{"compound": "Ni₂MgO₅", "space_group": "#63", "system": "FM state", "method": "PBEsol", "remark": "doubtful", "volume [Å³ per atom]": 12.6}
{"compound": "Zn₄LiAs₃", "space_group": "#166", "method": "PBEsol", "volume [Å³ per atom]": 18.5}